First-principles data

According to r²SCAN, O interstitial near the amorphous Al2O3/amorphous SiO2 interface (5.5 Å from interface 2 in a-Al2O3, bonded to 1 O for q = +2 and to 2 Al for q = -2) (remark: one site in one model; a metastable level in HSE06; includes a wider rearrangement of the stack; the defect moves or rebonds away from this site; not converged with the cell's size; its depth differs with its charge; the same calculation in HSE06 missed its lab check) has a transition level above valence band of amorphous Al2O3 (0/-1) of 1.93 eV.